Compound & Symmetry & Theory & E_f [eV/atom] & measured \\
\hline
EuCu18In9Ga7HfO36 & P3m1, trigonal & r²SCAN & -1.46 & - \\
Ba2Sr2O(O2)3 & Pmma & r2SCAN+rVV10 & -2.26 & - \\
Si3N4 (silicon nitride) & C2/m, monoclinic & r²SCAN & -1.17 & Si3N4 (phase not stated): formation enthalpy = -787.8 kJ/mol, or -1.166 eV/atom (298.15 K) \\
Nd2GeO5 & P2_1/c, monoclinic & r²SCAN & -3.07 & - \\
Ti6GaC3 & P21/m & r²SCAN & -0.73 & - \\
Ni2Pd4Pt3 & I4/mmm, tetragonal & r²SCAN & -0.08 & - \\
Pb13Bi10Te15 & Cm & r2SCAN+rVV10 & -0.34 & - \\
Ni5Ta3O12 & Cc & r2SCAN+U & -2.15 & - \\
Ba2Mg14Pt8Cu21 & R3m, rhombohedral & r²SCAN & -0.36 & - \\
KAl3Ge & P4/nmm & r2SCAN+rVV10 & -0.08 & - \\
Mg2GaPN4 & Pmn2_1, orthorhombic & HSE06 & -0.87 & - \\
HfSi5N8 & C2/m, monoclinic & r²SCAN & -1.32 & - \\